Task: estimate the PBE result for Be₄Si₂O₇F₂ (Imm2).
Answer: magnetic moment per atom 0.0 Bohr magnetons per atom

Task: estimate the r2SCAN result for InCuLaBa₂O₇ (I4mm).
Answer: magnetic moment per atom 0.0 Bohr magnetons per atom

Q: What does PBE give for KFeS2 (I-42d)?
A: The magnetic moment per atom is 0.0 Bohr magnetons per atom.

Q: What does r2SCAN give for SnHfRh₂ (Fm3̄m)?
A: The magnetic moment per atom is 0.0 Bohr magnetons per atom.

Q: What does r²SCAN+rVV10 give for La₂O₂Br (P4/nmm)?
A: The magnetic moment per atom is 0.0 Bohr magnetons per atom.

Q: What does r2SCAN give for Hf₃MgH₈ (Pm3̄m)?
A: The magnetic moment per atom is 0.0 Bohr magnetons per atom.

Q: What does r²SCAN+U give for Li2Fe2MoO5 (Cm)?
A: The magnetic moment per atom is 0.0 Bohr magnetons per atom.

Q: What does r2SCAN give for LiSnMoF6 (Cm)?
A: The magnetic moment per atom is 0.0 Bohr magnetons per atom.

Q: What does r²SCAN+U give for MnO₂ (manganese(IV) oxide) (R3̄m) (remark: the magnetic order is undecided)?
A: The magnetic moment per atom is 1.0 Bohr magnetons per atom.

Q: What does r2SCAN give for VMgRbO₄ (R3)?
A: The magnetic moment per atom is 0.0 Bohr magnetons per atom.

Task: estimate the PBE result for Na₄FeO₄ (sodium ferrate(IV)) (P1̄).
Answer: magnetic moment per atom 0.0 Bohr magnetons per atom

Q: What does r2SCAN give for Sr2Pd3Au3Ga4 (P6/mmm)?
A: The magnetic moment per atom is 0.0 Bohr magnetons per atom.